First-principles data

- trigonal As2GaIn2P [P3m1], (11-20) surface plane, 8.4 Å thick: DFT (PBE) valence band maximum below the vacuum level 5.06 eV